Calculated properties

Within r2SCAN meta-GGA, Cd7P10 (Fdd2, #43) is found to have a c-axis electron effective mass of 0.21 m_e, a me* along b of 0.50 m_e and an electron effective mass along the a axis of 1.1 m_e.

Within r2SCAN meta-GGA, CaZnSi2N4 (I-4, #82) is found to have an effective mass of electrons in the (001) plane of 0.35 m_e and a c-axis electron effective mass of 0.41 m_e.

Ba3Si4As6 (P21/m) was studied in r²SCAN+rVV10, where its electron effective mass along the a axis equals 0.16 m_e, its conduction-band effective mass normal to the (001) plane equals 1.3 m_e and its me* along b equals 2.8 m_e.

Al2CrO5 (Cmcm, #63) was studied in r²SCAN+U, where its c-axis electron effective mass equals 5.4 m_e, its electron effective mass along the a axis equals 10 m_e and its me* along b equals 25 m_e.

Within r2SCAN meta-GGA, CaY2S4 (Cmcm, #63) is found to have an electron effective mass along the a axis of 0.31 m_e, a me* along b of 0.85 m_e and a c-axis electron effective mass of 1.8 m_e.

Within r²SCAN+rVV10, K2Zr(C2O4)3·2H2O (C2/c, #15) is found to have a c-axis electron effective mass of 1.7 m_e.

RbIrTe2 (R-3m) was studied in r²SCAN+rVV10, where its effective mass of electrons in the (001) plane equals 0.23 m_e and its c-axis electron effective mass equals 0.41 m_e.

C9H6O4 (P2_1/c, #14) was studied in r²SCAN+rVV10, where its effective electron mass at 13° to the a direction equals 5.4 m_e, its me* along b equals 7.8 m_e and its electron effective mass at 13° from the normal to the ab plane equals 19 m_e.